First-principles data

Task: estimate the GGA-PBEsol result for Mo3PtSe4Te4 [R3m].
Answer: density of states within about 0.4 eV of the Fermi level 0.374 states/eV per atom

Task: estimate the rVV10 result for the point defect Sb_Se (site 1 of 4) in triclinic ordered PtSe1.6Te0.4 [P-1] (1 in every 16 substituted).
Answer: density of states within about 0.4 eV of the Fermi level 0.311 states/eV per atom

Q: What does GGA-PBEsol give for orthorhombic Ba2GaSi3 [Fmmm]?
A: The density of states within about 0.4 eV of the Fermi level is 0.474 states/eV per atom.

Task: estimate the HISS result for trigonal La3Co2In4 [P3].
Answer: density of states within about 0.4 eV of the Fermi level 0.505 states/eV per atom

Q: What does TM give for the point defect Bi_Sc (8-fold site) in hexagonal Sc5Si3 [P63/mcm] (10% Bi-doped)?
A: The density of states within about 0.4 eV of the Fermi level is 0.690 states/eV per atom.

Task: estimate the HSEsol result for Al substituting for Zn (site 1 of 2) in La5Zn3 [P4/mmm] (1 in 12).
Answer: density of states within about 0.4 eV of the Fermi level 0.802 states/eV per atom

Task: estimate the GGA-PBEsol result for the neutral point defect He_i in tetragonal MgLa2Pd2 [P4/mbm] (30 atoms per supercell).
Answer: density of states within about 0.4 eV of the Fermi level 0.661 states/eV per atom

Q: What does SG4 give for monoclinic Ge4Si3C [Cm]?
A: The density of states within about 0.4 eV of the Fermi level is 0.087 states/eV per atom.

Task: estimate the r²SCAN+SOC result for rhombohedral Sc7CBr12 [R3] (remark: doubtful: a missing or small moment may come from starting with too little spin, or none).
Answer: density of states within about 0.4 eV of the Fermi level 0.388 states/eV per atom

Task: estimate the r²SCAN+D4 result for the neutral point defect v_O (next to 1 Al and 3 Ga) in cubic CuGa4AlO8 [F-43m] (28 atoms per supercell).
Answer: density of states within about 0.4 eV of the Fermi level 0.187 states/eV per atom

Task: estimate the OFR2 result for the point defect Li_Ge in hexagonal Y5Ge3 [P63/mcm] (8.33% Li-doped).
Answer: density of states within about 0.4 eV of the Fermi level 0.694 states/eV per atom

Task: estimate the r²SCAN result for the neutral point defect v_Ta (14-fold site) in tetragonal Ta8Pt [I4/mmm] (27 atoms per supercell).
Answer: density of states within about 0.4 eV of the Fermi level 0.787 states/eV per atom

Task: estimate the GGA-PBEsol result for the point defect Se_P (next to 4 In) in monoclinic In2AlN2P [Pm] (1 in every 4 substituted).
Answer: density of states within about 0.4 eV of the Fermi level 0.159 states/eV per atom

Q: What does GGA-PBEsol give for hexagonal Lu5Tl3 [P63/mcm]?
A: The density of states within about 0.4 eV of the Fermi level is 0.971 states/eV per atom.

Task: estimate the MS-B86bl result for the point defect K_Sr (next to 5 F and 4 O) in tetragonal Sr2MnO3F [P4/nmm] (12.5% K-doped) (remark: not the ground state).
Answer: density of states within about 0.4 eV of the Fermi level 0.155 states/eV per atom, spin polarisation near the Fermi level 98.72 %, net spin moment of the cell 15 μB and largest spin moment on one atom 3.635 μB

Task: estimate the r²SCAN+rVV10 result for cubic Au4In7Bi [P-43m].
Answer: density of states within about 0.4 eV of the Fermi level 0.322 states/eV per atom